Crystal & Symmetry & Method & Result \\
\hline
YPdAl$_{2}$ & Cmcm, No. 63 & DFT (r2SCAN) & E$_{f}$ -0.84 eV atom⁻¹ \\
Y$_{2}$Ni$_{6}$SiB & R-3m, No. 166 & DFT (r2SCAN) & electric field gradient (EFG) V$_{zz}$ at silicon nuclei -4.14 ×10²¹ V/m²; (V$_{xx}$ − V$_{yy}$)/V$_{zz}$ at the Si site 0.00; electric field gradient (EFG) V$_{zz}$ at boron nuclei 0.27 ×10²¹ V/m²; (V$_{xx}$ − V$_{yy}$)/V$_{zz}$ at the B site 0.00; B NQCC (absolute value) 0.264 MHz; highest zero-field quadrupole resonance frequency of the B nuclei 0.132 MHz \\
Fe$_{2}$V$_{3}$Sb(PO$_{4}$)$_{6}$ & P1, No. 1 & r²SCAN+U & V/N 12.3 Å3/atom \\
Bi3AlMo2O12 & C2/c & DFT (r2SCAN) & V/N 13.6 Å3/atom \\
AcMnAsO$_{6}$ & P312, No. 149 & r²SCAN+U shifted to the HSE06 gap & direct absorption edge (α = 1 μm⁻¹) 4.33 eV; computed E$_{onset}$ − E$_{g}$ 0.07 eV; direct absorption edge (α = 10 μm⁻¹) 4.41 eV; coefficient of direct absorption for 589 nm light 0.00 per μm; ideal solar conversion efficiency of a 0.5 micron thick PV cell without phonon-assisted absorption 0.0 % \\
platinum(IV) sulfide & Pbca, No. 61 & r²SCAN+rVV10 & Bader partial charge averaged over Pt sites 0.29 e; Bader partial charge averaged over S sites -0.15 e \\
Cu$_{2}$MnGaS$_{4}$ & I-42m, No. 121 & DFT (r2SCAN) & unscreened Drude ħω_p 2.40 eV; smallest principal value of unscreened ħω_p 2.22 eV; lowest bulk plasmon energy 1.31 eV; above-plasmon transparency window width 1.24 eV; solar energy absorption of an opaque layer 73 %; daylight transmittance of a 10 nm film 87 % \\
SnGe3O8 & Immm & DFT (r2SCAN) & Ge 4p electron count per atom (filled states) 1.0; occupied Ge 4p band centre relative to the VBM -5.06 eV; O 2p electron count per atom (filled states) 5.0; occupied O 2p band centre relative to the VBM -3.13 eV \\
molybdenum(VI) oxide & Pc, No. 7 & r²SCAN+rVV10 shifted to the HSE06 gap & direct absorption edge (α = 1 μm⁻¹) 3.79 eV; computed E$_{onset}$ − E$_{g}$ 0.12 eV; direct absorption edge (α = 10 μm⁻¹) 4.31 eV; coefficient of direct absorption for 589 nm light 0.00 per μm; ideal solar conversion efficiency of a 0.5 micron thick PV cell without phonon-assisted absorption 0.3 % \\
La$_{4}$BiSe$_{3}$ & Pmmm, No. 47 & r²SCAN+rVV10 & average interband ε₂ between 800 and 2500 nm 6.3 \\
CaCu$_{2}$(P$_{2}$O$_{7}$)$_{2}$ & P-1, No. 2 & DFT (r2SCAN) & valence-band hole effective mass at an angle of 3° to a 3.7 m_0; hole effective mass m$_{h}$* at 3° from [010] 16 m_0 \\
Y4AuS3 & Cmmm & DFT (r2SCAN) & computed E$_{g}$ (with SOC) 0.00 eV \\